crystal  symmetry  case  functional  result  expt.
body-centered cubic Na  -  -  GGA-PBE  νH 0.344  Poisson's ratio 0.34 (bcc, 298 K)
pyrite-type NiAs₂  Pa-3, no. 205  -  GGA-PBEsol  νH 0.297; isotropic aggregate VP 5.404 km s⁻¹; transverse sound velocity vt of the polycrystalline aggregate 2.903 km s⁻¹; elastic Debye temperature θD 386.8 K  -
W₂IrAg  Pmm2, no. 25  -  GGA-PBEsol  νH 0.305; isotropic aggregate VP 5.067 km s⁻¹; transverse sound velocity vt of the polycrystalline aggregate 2.685 km s⁻¹; elastic Debye temperature θD 361.1 K  -
rock-salt CaS  Fm-3m  at 4 GPa  GGA-PBEsol  νH 0.247; isotropic aggregate VP 7.049 km s⁻¹; transverse sound velocity vt of the polycrystalline aggregate 4.088 km s⁻¹; elastic Debye temperature θD 488.9 K  -